[MS-PBEl] Pb4O2SBr2 (space group C2/m): volume = 27.2 A^3/atom